DFT-PBEsol predicts that the neutral Zn vacancy (site 4 of 5) in Zn$_8$S$_4$Se$_3$Te (Pmm2, #25) (32 atoms per supercell) (remark: doubtful) has a net spin moment of the cell of 0.332 μB and a largest spin moment on one atom of 0.075 μB.

DFT-PBEsol predicts that K$_4$LiAg$_3$Ti$_2$S$_8$ (P1, #1) has a formation energy of -0.99 eV per atom.

DFT-r2SCAN predicts that the (110) surface of Ti3MnPd4 (P4/mmm) (6.5 Å film) (remark: doubtful) has a work function of 4.37 eV.

BEEF-vdW gives a neutral Fe-on-La antisite in LaFeO3 (Imma) (40-atom cell) a density of states within about 0.4 eV of the Fermi level of 0.598 states/eV per atom, a spin polarisation near the Fermi level of -51.45 %, a net spin moment of the cell of 35.77 μB and a largest spin moment on one atom of 3.850 μB.

MACE-MPA-0 (machine-learned potential) predicts that IrZn$_2$Ge (P6$_3$/mmc, #194) has a bulk modulus of 139 GPa.

vdW-DF2 gives a neutral Pt vacancy (site 1 of 4) in CoPt4Ni3Si8 (Pm) (32-atom cell, from the pure elements) (remark: doubtful: it includes the strain energy of another functional's geometry) a formation energy of 0.47 eV.

HSE03 predicts that Nb substituting for V (next to 6 Se) in Hf3V2Se9Te (P3m1) (1 in 6) has a net spin moment of the cell of 7.406 μB and a largest spin moment on one atom of 1.858 μB.

DFT-PBEsol predicts that KCaBrI2 (P21/m) has a theoretical band gap of 3.76 eV.

DFT-r2SCAN gives Ge substituting for Al (site 2 of 2) in Sc12InAl3 (P4/mmm) (1 in 6) a substitution energy of -0.54 eV.

WC gives the (001) facet of PdAsS (P2$_1$3, #198) (film 8.9 angstroms in thickness) a work function of 5.16 eV.

DFT-PBEsol predicts that Co5InNiRh (Pm) has a volume of 12.1 Å³ per atom.

GAM predicts that a substitutional Zn impurity at the vanadium site in scheelite-type ScVO$_4$ (substituted fraction x = 1/4) has a net spin moment of the cell of 3 μB and a largest spin moment on one atom of 0.630 μB.